Computed values

1. MnCl2 (Fm-3m): PBE+D2 (remark: not the ground state) largest local spin magnetic moment μ_spin 4.527 μ_B, energy difference ΔE with respect to the R-3m phase 312.8 meV atom⁻¹
2. LiMnF3 (lithium manganese fluoride) (P6_322): PBE+U (remark: not the ground state) largest local spin magnetic moment μ_spin 4.588 μ_B
3. Ba3Fe2TiO8 (barium iron titanium oxide) (Ama2): PBE+U largest local spin magnetic moment μ_spin 4.180 μ_B
4. Cu2Bi2Cr2O9 (copper bismuth chromium oxide) (P2_1/c): r²SCAN largest local spin magnetic moment μ_spin 1.790 μ_B